Computed values

Formula & Symmetry & Case & Theory & Remark & Result \\
\hline
GaAlSb$_{2}$ & P-4m2 & In replacing Ga (In$_{Ga}$), alloy with an ordered atomic arrangement & r2SCAN+rVV10 & - & Q$_{Bader}$(In), q = 0 0.52 e \\
Cu$_{2}$Al$_{3}$ & P-3m1 & free-standing [2-1-10] nanowire (d = 0.74 nm), 12 atoms per unit cell, composition Al$_{7}$Cu$_{5}$ & RPBE on rescaled r2SCAN geometries & not checked against measurements; partly reconstructed from the ideal cut & energy per atom relative to the bulk crystal at 0 K (excess atoms referenced to Cu metal) 0.597 eV/atom; excess energy per unit nominal surface area at 0 K with metallic copper as the reference for surplus atoms 1.17 J/m² \\
solution-phase oxidation of the Ge-Ge linkage of GeH$_{2}$(OH)-GeH$_{3}$ (a molecular cluster representing germanium) by H$_{2}$O$_{2}$ together with HCl in water & - & 1 mol dm⁻³ preassociated etchant, 3 further water molecules treated explicitly, oxidation in more than one elementary step & B3LYP-D4/C-PCM & this method missed its lab check; ωB97M-V's barriers for Ge and SiGe are far above those from measured etch rates & rise in G at 25 °C evaluated between the same two points as the ωB97M-V barrier 90.9 kJ/mol \\
amorphous In-Ga-Zn oxide (In:Ga:Zn = 2:3:1) & - & O atom (bonded to 2 Ga; 2.65 Å from the defect) at interstitial H (charge -1; as H on metal; nearest metals Ga at 1.6 Å, In at 2.0 Å, Zn at 3.0 Å, Ga at 3.1 Å and In at 3.5 Å) & DFT-r2SCAN & such values missed their lab check; a learned potential made the glass; usually not the lowest form at this charge; includes a lasting rearrangement of the glass; the sign means little, as η is near 1 & ¹⁷O quadrupole coupling constant (C_Q) 4.67 MHz; quadrupole asymmetry parameter η 1 \\
magnesia & Fm-3m & Sr replacing Mg (Sr$_{Mg}$), charge-neutral & HSE06 (partly with r2SCAN force constants) + T-matrix & not checked against measurements & ν$_{res}$, lowest resonant scattering frequency of phonons, sharp or broad, from phase shifts 5.1 THz \\
amorphous In-Ga-Zn-O (In:Ga:Zn = 1:4:1) & - & O atom (of a hydroxyl; neighbours Ga at 1.93 Å (which has 5 O), In at 2.30 Å (6 O); H at 0.967 Å; 0.97 Å from the defect) at interstitial H (charge +1; as a hydroxyl; nearest metals Ga at 2.4 Å, In at 2.8 Å, Ga at 2.8 Å, Ga at 3.0 Å and In at 3.1 Å), smeared by 1 eV, energy axis anchored to the peak position measured for ZnO & r2SCAN with half a core hole & not checked against measurements; a learned potential made the glass & peak absorption cross section at the oxygen K edge (1st peak out of 4) 1.32 Mb; σ$_{peak}$ (O K-edge, 2nd of 4 peaks) 0.95 Mb; O K-edge XANES intensity at the top of peak 3 of 4 (as a cross section) 0.98 Mb; O K-edge absorption cross section at the 4th of 4 peaks 0.55 Mb \\
clean (111) surface of silicon in its 2×2 adatom reconstruction & - & reaction H2Se(g) → SeH* + H* (dissociative adsorption; SeH goes to the Si adatom and H to the Si rest atom) at an adatom and the nearest rest atom (bare Si and bare Si), surface supercell of 1.54 nm² & RPBE//r2SCAN+rVV10 & not checked against measurements; its electronic state is in doubt; the surface has already gained unpaired spins & adsorption energy before reaction (negative if bound) 0.21 eV \\
α-cristobalite SiO2(101) with 4.9 single silanols per nm² & - & N atom (in C9H17HfN2O3; bonded to 2 C and Hf; accepting an H bond from O; one of 2 alike) of the adsorbed product of the step O-Hf(C5H5)(NMe2)2* + O3 → O-Hf(NMe2)2(C5H5O3)* (earlier: HfCp(NMe2)3 binds at O-H and loses NMe2 as HNMe2), coverage 0.61 per nm² & HSE06 ΔSCF on r2SCAN+rVV10 geometries & not checked against measurements; the product may have lower forms & core-level shift of N 1s, referenced to N bonded to 2 C and Hf in isolated HfCp(NMe2)3, mean of 3 such atoms 0.66 eV \\
amorphous Hf2Si2O5N2 & - & one H2O molecule, at one cell's bottleneck, centred 1.69 Å from the nearest atom of the undisturbed glass, closest contact H to O 1.40 Å & transition-state theory on r2SCAN+rVV10 & not checked against measurements; a learned potential made the glass; bonds of the glass change; for the intact gas, which may also react with the glass; the gas reacts beyond the saddle; a lower path may be missing; uncertain by an order of magnitude or more; a real film may be far more permeable & log_10 of the 200 °C dilute-gas permeability through that cell, expressed in mol s⁻¹ m⁻¹ Pa⁻¹ -46.3; log_10 of the 400 °C dilute-gas permeability through that cell, expressed in mol s⁻¹ m⁻¹ Pa⁻¹ -37.5; log_10 of the 900 °C dilute-gas permeability through that cell, expressed in mol s⁻¹ m⁻¹ Pa⁻¹ -28.6 \\
the aqueous reaction H2O2 + TiF3(NH2) → NH3 + TiF3(OOH) & - & undissociated molecules at 1 mol/L in pure water, no explicit solvent & ωB97M-V/SMD//B3LYP-D4 & checked against only a few measurements & ΔG at 25 °C -51.8 kJ/mol; ΔE$_{elec}$ of reaction -63.2 kJ/mol \\
tantalum phosphide & I4$_{1}$md & freestanding 3.04 nm thick membrane with (112) surface orientation, made, [1-10] transport at 300 K, 28 atomic planes, top and bottom surfaces differ, upper one terminated by Ta & RPBE on rescaled r2SCAN geometries & not checked against measurements; functionals differ widely on its moments & G$_{ball}$/W 4.04 G₀/nm; G$_{ballistic}$/A 0.102 ×10¹⁵ S/m²; area-normalized ballistic conductance relative to bulk 1.91; fraction of bulk conductivity at the same constant scattering time 0.669; relative contribution of the majority spin channel to the total ballistic conductance 41 % \\
S diffusion along the Σ3(111)[1-10] symmetric tilt GB in fcc Ir & - & - & DFT-r2SCAN & this method missed its lab check & migration barrier of the S_Ir–V_Ir complex in the [1-10] direction 2.27 eV; migration barrier of the S_Ir–V_Ir complex in the [11-2] direction 2.27 eV \\